Within ωB97X-D3(BJ), the bimolecular gas-phase exchange SnCl4 + SiH2Cl2 → SnHCl3 + SiHCl3 is found to have an activation entropy at 298 K and 1 bar (from separated reactants, singlet path) of -166.1 J/(mol K) and a zero-point contribution to the activation enthalpy (from separated reactants, singlet path) of 3.5 kJ/mol.
the gas-phase ligand exchange TiI4 + SiH(CH3)3 → TiHI3 + SiI(CH3)3 was studied in ωB97X-D3(BJ), where its activation entropy at 298 K and 1 bar (from separated reactants, singlet path) equals -166.6 J/(mol K) and its zero-point contribution to the activation enthalpy (from separated reactants, singlet path) equals 2.9 kJ/mol.
the protonolysis reaction TaBr5(g) + HI(g) → TaBr4I(g) + HBr(g) was studied in ωB97X-D3(BJ), where its activation entropy at 298 K and 1 bar (from separated reactants, singlet path) equals -146.2 J/(mol K) and its zero-point contribution to the activation enthalpy (from separated reactants, singlet path) equals -3.5 kJ/mol.
Within ωB97X-D3(BJ), the gas-phase abstraction Ni(dmap)2 + OH → Ni(CH3N(CH3)CH2CH(CH2)O)(dmap) + H2O (dmap: 1-dimethylamino-2-propoxide) is found to have an activation entropy at 298 K and 1 bar (from separated reactants, doublet path) of -144.9 J/(mol K) and a zero-point contribution to the activation enthalpy (from separated reactants, doublet path) of -3.5 kJ/mol.
Within ωB97X-D3(BJ), the homogeneous gas reaction ReF6 + H → ReF5 + HF (abstraction by H) is found to have an activation entropy at 298 K and 1 bar (from separated reactants, triplet path) of -83.4 J/(mol K) and a zero-point contribution to the activation enthalpy (from separated reactants, triplet path) of 6.5 kJ/mol.
Within ωB97X-D3(BJ), the O-atom transfer MoO2F2(g) + CO(g) → MoOF2(g) + CO2(g) is found to have an activation entropy at 298 K and 1 bar (from separated reactants, triplet path) of -117.9 J/(mol K) and a zero-point contribution to the activation enthalpy (from separated reactants, triplet path) of -0.1 kJ/mol.
the bimolecular gas-phase exchange HfCl4 + SiH2I2 → HfCl3I + SiH2ClI was studied in ωB97X-D3(BJ), where its activation entropy at 298 K and 1 bar (from separated reactants, singlet path) equals -168.0 J/(mol K) and its zero-point contribution to the activation enthalpy (from separated reactants, singlet path) equals 2.9 kJ/mol.
the gas-phase reaction SiCl(CH3)3 + Si(OH)(OSiH3)3 → Si(CH3)3(OSi(OSiH3)3) + HCl (second reactant: a molecular model of a lone silanol; surface modeled: silica) was studied in ωB97X-D3(BJ), where its activation entropy at 298 K and 1 bar (from separated reactants, singlet path) equals -205.8 J/(mol K) and its zero-point contribution to the activation enthalpy (from separated reactants, singlet path) equals 5.9 kJ/mol.
Within ωB97X-D3(BJ), the protonolysis reaction Rh(CH2CHCH2)3(g) + CH3OH(g) → Rh(CH2CHCH2)2(CH3O)(g) + CH3CHCH2(g) is found to have an activation entropy at 298 K and 1 bar (from separated reactants, singlet path) of -179.7 J/(mol K) and a zero-point contribution to the activation enthalpy (from separated reactants, singlet path) of -5.9 kJ/mol.
Within ωB97X-D3(BJ), the gas-phase oxidative addition PtCl2(CO)2 + SiH4 → PtH(SiH3)Cl2(CO)2 is found to have an activation entropy at 298 K and 1 bar (from separated reactants, singlet path) of -118.7 J/(mol K) and a zero-point contribution to the activation enthalpy (from separated reactants, singlet path) of 1.0 kJ/mol.
Co(CO)3 + Si2H6 → Co(SiH3)2(CO)3 (gas phase, oxidative addition) was studied in ωB97X-D3(BJ), where its activation entropy at 298 K and 1 bar (from separated reactants, doublet path) equals -160.7 J/(mol K) and its zero-point contribution to the activation enthalpy (from separated reactants, doublet path) equals 4.5 kJ/mol.
the gas-phase reaction HN(CH3)2 + Si(NH2)(OSiH3)3 → NH3 + Si(OSiH3)3(N(CH3)2) (second reactant: a molecular model of an amino group on oxide; surface modeled: silicon oxynitride) was studied in ωB97X-D3(BJ), where its activation entropy at 298 K and 1 bar (from separated reactants, singlet path) equals -222.1 J/(mol K) and its zero-point contribution to the activation enthalpy (from separated reactants, singlet path) equals 0.8 kJ/mol.
Within ωB97X-D3(BJ), the gas-phase protolysis SiHCl3 + N2H4 → SiCl3NHNH2 + H2 is found to have an activation entropy at 298 K and 1 bar (from separated reactants, singlet path) of -161.0 J/(mol K) and a zero-point contribution to the activation enthalpy (from separated reactants, singlet path) of -8.1 kJ/mol.
the homogeneous gas reaction WOCl4 + H → WOCl3 + HCl (abstraction by H) was studied in ωB97X-D3(BJ), where its activation entropy at 298 K and 1 bar (from separated reactants, doublet path) equals -81.4 J/(mol K) and its zero-point contribution to the activation enthalpy (from separated reactants, doublet path) equals 2.7 kJ/mol.
the gas-phase reaction MoCl5 + Si(CH3)(OSiH3)3 → Mo(CH3)Cl4 + SiCl(OSiH3)3 (second reactant: a molecular model of a methyl; surface modeled: a low-k organosilicate) was studied in ωB97X-D3(BJ), where its activation entropy at 298 K and 1 bar (from separated reactants, doublet path) equals -218.7 J/(mol K) and its zero-point contribution to the activation enthalpy (from separated reactants, doublet path) equals 5.4 kJ/mol.
the gas-phase abstraction Ru(C2H5)Cp(CO)2 + CH3 → Ru(C2H4)Cp(CO)2 + CH4 was studied in ωB97X-D3(BJ), where its activation entropy at 298 K and 1 bar (from separated reactants, doublet path) equals -132.1 J/(mol K) and its zero-point contribution to the activation enthalpy (from separated reactants, doublet path) equals -3.6 kJ/mol.
Within ωB97X-D3(BJ), the gas-phase ligand exchange WCl5 + SiH2I2 → WCl4I + SiH2ClI is found to have an activation entropy at 298 K and 1 bar (from separated reactants, doublet path) of -184.7 J/(mol K) and a zero-point contribution to the activation enthalpy (from separated reactants, doublet path) of 3.5 kJ/mol.
the gas-phase oxidative addition MoCp2 + CH3OH → MoH(CH3O)Cp2 was studied in ωB97X-D3(BJ), where its activation entropy at 298 K and 1 bar (from separated reactants, triplet path) equals -162.0 J/(mol K) and its zero-point contribution to the activation enthalpy (from separated reactants, triplet path) equals -5.8 kJ/mol.
the protonolysis reaction MoF5(g) + HCl(g) → MoClF4(g) + HF(g) was studied in ωB97X-D3(BJ), where its activation entropy at 298 K and 1 bar (from separated reactants, doublet path) equals -153.1 J/(mol K) and its zero-point contribution to the activation enthalpy (from separated reactants, doublet path) equals 2.1 kJ/mol.
Within ωB97X-D3(BJ), the gas-phase addition MoO2I2 + Si2H6 → MoO(SiH3O)(SiH3)I2 is found to have an activation entropy at 298 K and 1 bar (from separated reactants, singlet path) of -173.7 J/(mol K) and a zero-point contribution to the activation enthalpy (from separated reactants, singlet path) of 8.6 kJ/mol.
the protonolysis reaction WCl5(g) + HI(g) → WCl4I(g) + HCl(g) was studied in ωB97X-D3(BJ), where its activation entropy at 298 K and 1 bar (from separated reactants, doublet path) equals -146.3 J/(mol K) and its zero-point contribution to the activation enthalpy (from separated reactants, doublet path) equals -1.5 kJ/mol.
Within ωB97X-D3(BJ), the gas-phase insertion SiH2I2 + SiCl2 → SiH2ISiCl2I is found to have an activation entropy at 298 K and 1 bar (from separated reactants, singlet path) of -171.1 J/(mol K) and a zero-point contribution to the activation enthalpy (from separated reactants, singlet path) of 2.9 kJ/mol.
Within ωB97X-D3(BJ), the gas-phase abstraction Cu(iPr-amd) + OH → Cu(CH3CH(CH3)NC(CH2)NCH(CH3)CH3) + H2O (iPr-amd: N,N'-diisopropylacetamidinate) is found to have an activation entropy at 298 K and 1 bar (from separated reactants, doublet path) of -168.6 J/(mol K) and a zero-point contribution to the activation enthalpy (from separated reactants, doublet path) of -1.1 kJ/mol.
SiCl4 + SiH2Cl2 → SiHCl2SiCl3 + HCl (silylation, gas phase) was studied in ωB97X-D3(BJ), where its activation entropy at 298 K and 1 bar (from separated reactants, singlet path) equals -148.7 J/(mol K) and its zero-point contribution to the activation enthalpy (from separated reactants, singlet path) equals -5.3 kJ/mol.